Simulation summary

LDA predicts that MgMn2SSe2 in Imm2 (remark: not the ground state) has a net spin moment of 1.67 μB/atom. r2SCAN gives Ru2Ni4CoCu in C222 (cell parameters taken from Ru2Ir4CoCu) a net spin moment of 1.10 μB/atom. HSE06 gives Pt3Mn4 in R3 (under 5 GPa) (remark: not the ground state) a net spin moment of 2.55 μB/atom. PBEsol+SOC predicts that Mn4AuAl5 in P4/mmm has a net spin moment of 0.86 μB/atom.